{"formula": "third transition state in the aqueous cleavage of the W-O bond of WO2(OH)-OWO2OH (a cluster model of WO3) by H2O2 (keeping its O-O bond)", "case": "3 further explicit waters, etchant at 1 mol/L, a path on which the metal first binds the new group; at this point: W-O breaks", "xc": "B3LYP-D4/C-PCM", "length of the W–O bond to the leaving group [angstrom]": 3.222, "magnitude of the imaginary vibrational frequency [cm^-1]": 93}
{"formula": "first TS of the aqueous WO2(OH)-OWO2OH + HF reaction (W-O bond breaking, cluster model of WO3)", "case": "3 further explicit waters, etchant at 1 mol/L, a path on which the metal first binds the new group; at this point: W-F forms", "xc": "B3LYP-D4/C-PCM", "length of the W–O bond to the leaving group [angstrom]": 1.849, "magnitude of the imaginary vibrational frequency [cm^-1]": 50, "W-F distance (forming bond) [angstrom]": 3.010, "angle between the forming bond and the leaving-group bond [degrees]": 77}
{"formula": "gaseous WOCl4(CO)", "xc": "PBE0-D3(BJ)", "interatomic distance between the central tungsten atom and the oxygen atom of the ligand [angstrom]": 1.665, "interatomic distance between the central tungsten atom and the chlorine atom of the ligand [angstrom]": 2.298, "interatomic distance between the central tungsten atom and the carbon atom of the ligand [angstrom]": 2.568, "IAO partial charge of the central W atom [e]": 1.50, "atoms-in-molecules (AIM) charge of the central W atom [e]": 2.69}
{"formula": "gas-phase reaction WCl5 + SiF(OH)(OSiH3)2 → W(OSiF(OSiH3)2)Cl4 + HCl", "case": "second reactant: a molecular model of a silanol beside a fluoride; surface modeled: silica", "xc": "ωB97X-D3(BJ)", "W–O internuclear separation for the new bond in the first-listed product [angstrom]": 1.80, "Mayer bond order of the first product's new tungsten–oxygen bond": 1.24, "first product's Hirshfeld charge on tungsten [e]": 0.61, "H-Cl distance (new bond, second product) [angstrom]": 1.28, "MBO(H–Cl) for the new bond in the second product": 0.99}
{"formula": "the first transition state in the aqueous cleavage of the W-O bond of WO2(OH)-OWO2OH (a cluster model of WO3) by two HF", "case": "3 further explicit waters, etchant at 1 mol/L, its parts already together, a path on which the metal first binds the new group; at this point: W-F forms", "xc": "B3LYP-D4/C-PCM", "length of the W–O bond to the leaving group [angstrom]": 1.840, "magnitude of the imaginary vibrational frequency [cm^-1]": 89, "W-F distance (forming bond) [angstrom]": 2.894, "angle between the forming bond and the leaving-group bond [degrees]": 76}
{"formula": "gaseous W(O)Me2⁻", "case": "doublet, anion of: dimethyloxotungsten", "xc": "ωB97X-D3(BJ)", "d(W–O) [angstrom]": 1.708, "distance from central W to ligand C [angstrom]": 2.165, "angle between two W–C bonds [degrees]": 124, "angle between the W–C and W–O bonds [degrees]": 118}
{"formula": "gas-phase reaction WCl5 + Si(OH)(NH2)3 → W(OSi(NH2)3)Cl4 + HCl", "case": "second reactant: a molecular model of a silanol on nitride; surface modeled: silicon nitride", "xc": "ωB97X-D3(BJ)", "W–O internuclear separation for the new bond in the first-listed product [angstrom]": 1.77, "Mayer bond order of the first product's new tungsten–oxygen bond": 1.38, "first product's Hirshfeld charge on tungsten [e]": 0.59, "H-Cl distance (new bond, second product) [angstrom]": 1.28, "MBO(H–Cl) for the new bond in the second product": 0.99}
{"formula": "reactant complex of the gas-phase oxygen transfer WO3 + CO → WO2 + CO2", "case": "singlet state", "xc": "ωB97X-D3(BJ)", "distance between the W and O atoms whose bond is broken in the reaction [angstrom]": 1.73, "bond order (Mayer) of the W–O bond broken on going from reactants to products": 1.98, "carbon–oxygen distance for the bond that the reaction forms [angstrom]": 3.14, "carbon-oxygen bond order from Mayer analysis for the bond that the reaction forms": 0.02}
{"formula": "gaseous WO2Br⁺", "case": "singlet, cation of: bromodioxotungsten", "xc": "ωB97X-D3(BJ)", "distance from central W to ligand O [angstrom]": 1.666, "d(W–Br) [angstrom]": 2.330, "angle between the W–Br and W–O bonds [degrees]": 107, "angle between two W–O bonds [degrees]": 105}
{"formula": "gaseous WOI", "case": "name: iodooxotungsten", "xc": "ωB97X-D3(BJ)", "d(W–O) [angstrom]": 1.683, "d(W–I) [angstrom]": 2.615, "angle between the W–I and W–O bonds [degrees]": 137}
{"formula": "gaseous WOI⁻", "case": "triplet, anion of: iodooxotungsten", "xc": "ωB97X-D3(BJ)", "remark": "a ground state's spin is unsure", "d(W–O) [angstrom]": 1.710, "d(W–I) [angstrom]": 2.725, "angle between the W–I and W–O bonds [degrees]": 151}
{"formula": "gaseous WOI⁺", "case": "triplet, cation of: iodooxotungsten", "xc": "ωB97X-D3(BJ)", "d(W–O) [angstrom]": 1.643, "d(W–I) [angstrom]": 2.499, "angle between the W–I and W–O bonds [degrees]": 110}